triclinic C₆H₆N₂O₂Te (space group P-1), at 1.5 GPa by r²SCAN+D3(BJ) -> mean atomic volume 10.3 Å^3/atom